hexagonal LaAl12O19 in #194 / DFT (r2SCAN) / misfit strain ε on the SrTiO3(111) substrate (optimal simple match with symmetry preserved) 1.2 %